| formula | symmetry | case | theory | remark | result |
|---|---|---|---|---|---|
| Li2AuGa | #216 | - | TASK | not checked against measurements | ballistic-limit conductance per cross-sectional area, current crossing the (001) plane 0.842 ×10¹⁵ S/m²; ballistic-limit conductance per cross-sectional area, current crossing the (110) plane 0.819 ×10¹⁵ S/m²; ballistic-limit conductance per cross-sectional area, current crossing the (111) plane 0.834 ×10¹⁵ S/m²; mean ballistic G/A, averaged over all planes 0.830 ×10¹⁵ S/m² |
| wurtzite ZnO | P63mc | interstitial H next to interstitial H, charge 0, C3v symmetry, local vibrational mode: the 2nd highest of 3, mainly a rattling of the whole H2 molecule, 2-fold degenerate | r2SCAN | - | harmonic vibrational frequency 943 cm^-1; harmonic mode frequency computed with fewer finite displacements for comparison across exchange-correlation functionals 947 cm^-1; wavenumber ν̃ in the harmonic approximation for ²H on both H sites of the defect 690 cm^-1 |
| gas-phase H2O⁺ formation via e⁻ + CoCl2(OH2) → CoCl2 + H2O⁺ + 2e⁻ | - | - | ωB97M-V//ωB97X-D3(BJ) | not checked against measurements | reaction threshold energy from thermochemistry at 0 K 13.17 eV |
| interstitial C at the Σ11 (113)[1-10] symmetric tilt grain boundary in L12 Al3Sc | - | one solute atom per 1.11 nm² | r2SCAN | not checked against measurements | minimum segregation energy over all sites, referenced to an interstitial site in bulk Al3Sc (negative = attractive) -0.43 eV |
| NbP | I41md | free-standing 0.66 nm diameter [110] nanowire, 10 atoms per repeat, as Nb5P5, 300 K, current along the wire | PBEsol + non-self-consistent spin-orbit coupling on rescaled r2SCAN geometries | not checked against measurements; partly reconstructed from the ideal cut | ballistic conductance at -0.2 eV relative to the Fermi level 3.99 G₀; ballistic conductance at -0.1 eV relative to the Fermi level 3.90 G₀; ballistic conductance at +0.1 eV relative to the Fermi level 2.98 G₀; ballistic conductance at +0.2 eV relative to the Fermi level 1.80 G₀ |
| β-silicon nitride | - | O replacing N, at the N site with 3 Si neighbors (average distance 1.73 Å), spin moment 0 μB in the +1 charge state and 1 μB in the 0 charge state | HISS | one charge is never the lowest (negative U); one vibration describes it poorly; from an extrapolated curve; such values missed their lab check | Huang–Rhys factor for lattice relaxation after the charge-state change +1 → 0, evaluated in charge state 0 73 |
| p(2×1)-O/Mo(110) (0.5 ML, threefold hollow) | - | surface Mo atom (bonded to O and 10 Mo, and to C of the adsorbate; 0.9 Å below the adsorbate-free surface's top heavy atom) beside intact adsorbed AlMe3, θ = 0.89 nm⁻² | r2SCAN+rVV10 | at best metastable, as a reacted form is lower | r(Mo-O) 2.14 Å; length of the shortest molybdenum–molybdenum bond 2.61 Å; length of the longest molybdenum–molybdenum bond 3.30 Å; d(Mo–C_ads) 2.33 Å |
| cyclo[CH(SiCl2)CHCHCHCH](a) → Cp(a) + SiCl2(a) step on a NiSi(111) slab with mixed Ni–Si termination | - | - | harmonic transition-state theory on RPBE//rev-vdW-DF2 | the barrier may be too low, as DFT didn't follow the whole path | log10 kf(200 °C) in s⁻¹ 8.4; log10 kf(300 °C) in s⁻¹ 9.2; log10 kf(400 °C) in s⁻¹ 9.8; base-10 logarithm of the per-site reverse rate constant in s⁻¹ at 300 °C and unit coverages 4.3 |